First-principles data

HSE12s gives a neutral tin vacancy defect (next to 2 S and 4 Te) in HfS₂SnTe₂ [Cm, no. 8] (36-atom cell) (remark: doubtful: the average over energy may be far from the value at the Fermi level itself, and can even change the other way) a density of electronic states g(E) within roughly 0.4 eV on either side of the Fermi level of 0.137 states/eV per atom.

PBEsol gives Ba₄Ca₅ [I4/mmm, no. 139] a density of electronic states g(E) within roughly 0.4 eV on either side of the Fermi level of 1.523 states/eV per atom.

PBEsol predicts that an indium atom occupying an aluminum lattice site in full-Heusler AlMn₂Ti (1 in 8) (remark: doubtful) has a density of electronic states g(E) within roughly 0.4 eV on either side of the Fermi level of 0.730 states/eV per atom, a spin polarisation near the Fermi level of -74.52 %, a total spin magnetic moment of the cell of 23.64 Bohr magnetons and a maximum atom-resolved spin moment of 1.802 Bohr magnetons.

HSE06 gives a neutral strontium vacancy defect in InOSr₃ [Pm3̄m, no. 221] (40-atom cell) a density of electronic states g(E) within roughly 0.4 eV on either side of the Fermi level of 0.575 states/eV per atom.

BEEF-vdW gives a palladium atom occupying a cobalt lattice site in Al₃Co₂Si [Fd3̄m, no. 227] (1 in 8) a density of electronic states g(E) within roughly 0.4 eV on either side of the Fermi level of 0.395 states/eV per atom.

r²SCAN gives Cd substituting for Ti in Ti2Ag [I4/mmm] (5.56% Cd) a density of electronic states g(E) within roughly 0.4 eV on either side of the Fermi level of 0.699 states/eV per atom.

HSE06 gives a titanium atom occupying a calcium lattice site in CCa₂Co [I4̄2d, no. 122] (1 in 12) a density of electronic states g(E) within roughly 0.4 eV on either side of the Fermi level of 0.444 states/eV per atom.

rev-vdW-DF2 gives a neutral Rh-on-Pd antisite in RuRh5Pd2 [I4/mmm] (32-atom cell) a density of electronic states g(E) within roughly 0.4 eV on either side of the Fermi level of 1.270 states/eV per atom.

PBEsol predicts that a hydrogen atom occupying an oxygen lattice site (next to 1 Cu) in Ca₂CuO₃ [Immm, no. 71] (3.7% H) has a density of electronic states g(E) within roughly 0.4 eV on either side of the Fermi level of 0.147 states/eV per atom.

PBEsol gives YTaAl [P4/nmm] a density of electronic states g(E) within roughly 0.4 eV on either side of the Fermi level of 0.929 states/eV per atom.

HSE06 predicts that a neutral Ga vacancy (site 2 of 8) in Ga8N3P3Sb2 [Pm] (32-atom cell) has a density of electronic states g(E) within roughly 0.4 eV on either side of the Fermi level of 0.086 states/eV per atom.

r2SCAN+rVV10 gives a lead atom occupying a germanium lattice site (site 1 of 3) in Co₆Ge₄HfSi₂ [P312, no. 149] (1 in 12) (remark: doubtful: the cells may differ in a second way, such as a distortion that only some of them made, so their differences needn't come from the stated change) a density of electronic states g(E) within roughly 0.4 eV on either side of the Fermi level of 0.536 states/eV per atom.

PBEsol predicts that a neutral yttrium vacancy defect (next to 2 Pt and 14 Zn) in Pt₂Y₃Zn₉ [C2/m, no. 12] (28-atom cell) (remark: doubtful: it relaxed to a cell whose proportions differ from the given one's by over 8%) has a density of electronic states g(E) within roughly 0.4 eV on either side of the Fermi level of 0.470 states/eV per atom.

LDA gives C₄Mo₂TaW [P3m1, no. 156] a density of electronic states g(E) within roughly 0.4 eV on either side of the Fermi level of 0.351 states/eV per atom.

r²SCAN gives a neutral germanium vacancy defect in Ga₃GeNi₄ [R3, no. 146] (32-atom cell) a density of electronic states g(E) within roughly 0.4 eV on either side of the Fermi level of 0.396 states/eV per atom.

r²SCAN gives a lead atom occupying an antimony lattice site in Ir₂La₅Sb [Fmmm, no. 69] (1 in 4) a density of electronic states g(E) within roughly 0.4 eV on either side of the Fermi level of 0.875 states/eV per atom.

r²SCAN predicts that a neutral gold-on-antimony antisite in Au₄SbSr [F4̄3m, no. 216] (24-atom cell) has a density of electronic states g(E) within roughly 0.4 eV on either side of the Fermi level of 0.269 states/eV per atom.

PBEsol+SOC gives CeGe₂Ni₂ [I4/mmm, no. 139] a density of electronic states g(E) within roughly 0.4 eV on either side of the Fermi level of 1.894 states/eV per atom, a maximum atom-resolved spin moment of 0.129 Bohr magnetons and a maximum absolute m_orb over all atomic sites of 0.130 Bohr magnetons.

HSE06 predicts that Cu₃MoTe₄ [P4̄3m, no. 215] has a density of electronic states g(E) within roughly 0.4 eV on either side of the Fermi level of 0.592 states/eV per atom.

HSE06 gives a lead atom occupying a silicon lattice site in A15 SiV₃ [Pm3̄n, no. 223] (25% Pb) a density of electronic states g(E) within roughly 0.4 eV on either side of the Fermi level of 0.730 states/eV per atom.

PBEsol gives a thallium atom occupying an indium lattice site (9-fold site) in In₅La₃Ni [P31m, no. 157] (1 in 15) a density of electronic states g(E) within roughly 0.4 eV on either side of the Fermi level of 0.609 states/eV per atom.

r²SCAN gives a silver atom occupying a platinum lattice site (next to 3 Co, 7 Ni and 2 Pt) in Co₂Ni₄Pt₃ [C2/m, no. 12] (1 in 12) a density of electronic states g(E) within roughly 0.4 eV on either side of the Fermi level of 0.876 states/eV per atom, a spin polarisation near the Fermi level of -67.85 %, a total spin magnetic moment of the cell of 32.48 Bohr magnetons and a maximum atom-resolved spin moment of 2.127 Bohr magnetons.

PBEsol gives a lead atom occupying an aluminum lattice site in AlCuNiZn [P4mm, no. 99] (1 in 8) a density of electronic states g(E) within roughly 0.4 eV on either side of the Fermi level of 0.351 states/eV per atom.

LDA gives CGe₂Si₇ [Cm, no. 8] a density of electronic states g(E) within roughly 0.4 eV on either side of the Fermi level of 0.056 states/eV per atom.